Calculated properties

According to r²SCAN+rVV10, InY8Sb3Te4 [R-3m, No. 166] has an interband ε_2 at 0.5 eV of 12, an interband ε_2 at 0.75 eV of 13, an interband ε_2 at 1 eV of 12, an interband ε_2 at 1.25 eV of 9.3, an interband ε_2 at 1.5 eV of 7.2 and an interband ε_2 at 2 eV of 6.5.
According to r²SCAN, AlPt9Nb2 [P4/mmm, No. 123] has an interband ε_2 at 3 eV of 30 and an interband ε_2 at 5 eV of 8.3.
At the r²SCAN level, Y4Ir7Si6 [Im-3m] shows an interband ε_2 at 0.5 eV of 48, an interband ε_2 at 0.75 eV of 9.2, an interband ε_2 at 1 eV of 3.5, an interband ε_2 at 1.25 eV of 6.8, an interband ε_2 at 1.5 eV of 8.6 and an interband ε_2 at 2 eV of 12.
At the r²SCAN level, ordered Ba0.25Sr0.5Ca0.25In [R-3m, No. 166] shows an interband ε_2 at 3 eV of 5.2 and an interband ε_2 at 5 eV of 4.2.
At the r²SCAN level, AlFe4Ti5 [P4/mmm, No. 123] shows an interband ε_2 at 0.5 eV of 61, an interband ε_2 at 0.75 eV of 40, an interband ε_2 at 1 eV of 31, an interband ε_2 at 1.25 eV of 31, an interband ε_2 at 1.5 eV of 29 and an interband ε_2 at 2 eV of 22.
At the r²SCAN level, SnPt2Sr5 [I4/mcm, No. 140] shows an interband ε_2 at 3 eV of 8.3 and an interband ε_2 at 5 eV of 4.7.
At the r²SCAN level, RhMg5 [C2/m, No. 12] shows an interband ε_2 at 3 eV of 10 and an interband ε_2 at 5 eV of 2.6.
At the r²SCAN level, SmAg2In [Fm-3m] shows an interband ε_2 at 0.5 eV of 16, an interband ε_2 at 0.75 eV of 26, an interband ε_2 at 1 eV of 25, an interband ε_2 at 1.25 eV of 20, an interband ε_2 at 1.5 eV of 17 and an interband ε_2 at 2 eV of 22.
According to r²SCAN+rVV10, La4BBr5 [C2/m] has an interband ε_2 at 3 eV of 2.7 and an interband ε_2 at 5 eV of 4.4.
According to r²SCAN, Al2Ti4ON [P-3m1, No. 164] has an interband ε_2 at 3 eV of 13 and an interband ε_2 at 5 eV of 12.
According to r²SCAN, AlCa4Ge3 [Pmm2, No. 25] has an interband ε_2 at 0.5 eV of 6.3, an interband ε_2 at 0.75 eV of 5.6, an interband ε_2 at 1 eV of 8.5, an interband ε_2 at 1.25 eV of 10, an interband ε_2 at 1.5 eV of 12 and an interband ε_2 at 2 eV of 11.
According to r²SCAN, Zn14AgZr [Amm2, No. 38] has an interband ε_2 at 0.5 eV of 113, an interband ε_2 at 0.75 eV of 88, an interband ε_2 at 1 eV of 66, an interband ε_2 at 1.25 eV of 54, an interband ε_2 at 1.5 eV of 46 and an interband ε_2 at 2 eV of 34.